Relaxed structures from a DFT study of Hf at the Σ5 (001) twist grain boundary in bcc Mo

They can include metastable forms and reference structures, such as a clean host or a free molecule. Learned potentials proposed many of the starting structures, and made any amorphous part.

A slab (HfMo163), relaxed in r2SCAN with the first 32 atoms held:
164
Lattice="9.9636 0 0 0 9.9636 0 0 0 38.3" pbc="T T F"
Mo 6.091 0.108 15.738
Mo 8.925 0.887 15.743
Mo 5.013 2.987 15.703
Mo 1.109 5.09 15.738
Mo 3.943 5.869 15.743
Mo 0.031 7.969 15.703
Mo 1.841 2.189 15.95
Mo 8.189 3.787 15.952
Mo 6.823 7.171 15.95
Mo 3.207 8.769 15.952
Mo 3.747 1.057 17.239
Mo 6.282 4.921 17.241
Mo 8.729 6.039 17.239
Mo 1.3 9.903 17.241
Mo 6.525 2.136 17.725
Mo 3.495 3.86 17.706
Mo 1.543 7.118 17.725
Mo 8.477 8.842 17.706
Mo 9.441 1.721 18.032
Mo 0.591 4.265 18.031
Mo 4.458 6.703 18.032
Mo 5.572 9.247 18.031
Mo 1.653 2.368 19.405
Mo 8.374 3.621 19.4
Mo 6.635 7.35 19.405
Mo 3.392 8.603 19.4
Mo 7.506 0.505 19.589
Mo 4.61 1.551 19.585
Mo 5.417 4.436 19.588
Mo 2.524 5.487 19.589
Mo 9.592 6.533 19.585
Mo 0.435 9.418 19.588
Mo 8.779 1.109 6.5
Mo 2.244 1.885 6.504
Mo 4.792 3.1 6.502
Mo 8.226 3.881 6.504
Mo 0.805 5.091 6.501
Mo 4.242 5.868 6.501
Mo 6.786 7.079 6.504
Mo 0.255 7.859 6.502
Mo 2.803 9.075 6.504
Mo 6.232 9.85 6.501
Mo 1.016 0.008 7.944
Mo 4.031 0.988 7.944
Mo 6.992 2 7.941
Mo 0.047 2.98 7.94
Mo 3.007 3.991 7.943
Mo 6.024 4.975 7.946
Mo 8.987 5.985 7.946
Mo 2.04 6.968 7.943
Mo 5 7.979 7.94
Mo 8.019 8.96 7.941
Mo 6.013 0.001 9.538
Mo 8.998 0.994 9.538
Mo 5.011 2.988 9.534
Mo 8.006 3.983 9.549
Mo 1.025 4.986 9.538
Mo 4.023 5.973 9.538
Mo 7.005 6.976 9.549
Mo 0.037 7.971 9.534
Mo 2.028 1.992 9.55
Mo 3.02 8.967 9.55
Mo 4.014 0.997 11.111
Mo 7.005 1.995 11.098
Mo 0.034 2.988 11.098
Mo 3.023 3.982 11.099
Mo 6.017 4.98 11.109
Mo 8.995 5.979 11.109
Mo 2.025 6.977 11.099
Mo 5.014 7.971 11.098
Mo 8.007 8.965 11.098
Mo 1.033 9.962 11.111
Mo 6.012 0.007 12.674
Mo 8.999 0.989 12.675
Mo 2.017 1.996 12.721
Mo 5.014 2.99 12.665
Mo 8.016 3.981 12.721
Mo 1.025 4.992 12.673
Mo 4.022 5.967 12.674
Mo 6.996 6.978 12.721
Mo 0.034 7.969 12.665
Mo 3.031 8.963 12.721
Mo 7.006 2.013 14.229
Mo 0.033 2.988 14.222
Mo 3.025 3.965 14.23
Mo 2.024 6.994 14.23
Mo 5.016 7.972 14.222
Mo 8.007 8.947 14.229
Mo 1.072 0.007 14.261
Mo 3.976 0.988 14.26
Mo 6.051 4.991 14.26
Mo 8.961 5.968 14.259
Mo 2.526 0.502 21.055
Mo 9.504 1.535 21.058
Mo 6.529 2.493 21.067
Mo 3.502 3.495 21.069
Mo 0.532 4.455 21.056
Mo 7.508 5.484 21.056
Mo 4.522 6.516 21.056
Mo 1.547 7.474 21.071
Mo 8.485 8.477 21.065
Mo 5.514 9.435 21.058
Mo 1.533 2.485 22.623
Mo 8.505 3.5 22.622
Mo 6.515 7.467 22.618
Mo 3.522 8.481 22.621
Mo 7.511 0.501 22.658
Mo 4.523 1.5 22.659
Mo 5.514 4.489 22.655
Mo 2.528 5.482 22.658
Mo 9.506 6.48 22.66
Mo 0.532 9.469 22.656
Mo 2.53 0.501 24.202
Mo 9.505 1.502 24.209
Mo 6.518 2.494 24.198
Mo 3.521 3.488 24.21
Mo 0.538 4.486 24.199
Mo 7.511 5.477 24.202
Mo 4.523 6.484 24.196
Mo 1.537 7.479 24.203
Mo 8.508 8.469 24.203
Mo 5.524 9.468 24.198
Mo 7.514 0.507 25.796
Mo 4.528 1.496 25.802
Mo 1.534 2.487 25.788
Mo 8.513 3.484 25.792
Mo 5.529 4.484 25.794
Mo 2.531 5.478 25.802
Mo 9.515 6.476 25.805
Mo 6.518 7.479 25.778
Mo 3.518 8.473 25.796
Mo 0.536 9.466 25.794
Mo 2.534 0.492 27.35
Mo 6.52 2.495 27.317
Mo 0.545 4.501 27.345
Mo 7.519 5.457 27.349
Mo 4.513 6.48 27.34
Mo 1.534 7.489 27.326
Mo 8.522 8.463 27.34
Mo 5.528 9.476 27.339
Mo 9.499 1.499 27.393
Mo 3.526 3.481 27.35
Mo 1.532 2.487 28.924
Mo 6.516 7.463 28.893
Mo 7.484 0.493 28.959
Mo 4.535 1.512 28.976
Mo 8.5 3.48 28.972
Mo 5.537 4.487 28.97
Mo 2.515 5.501 28.978
Mo 9.523 6.485 28.991
Mo 3.532 8.453 28.987
Mo 0.571 9.432 28.963
Mo 6.52 2.509 30.309
Mo 1.537 7.498 30.324
Mo 2.535 0.674 30.433
Mo 3.459 3.518 30.427
Mo 0.593 4.331 30.429
Mo 7.522 5.6 30.419
Mo 4.657 6.471 30.421
Mo 8.398 8.457 30.408
Mo 5.536 9.34 30.415
Hf 9.525 1.444 30.754
Mo 6.543 7.466 31.802
Mo 1.777 2.615 31.87
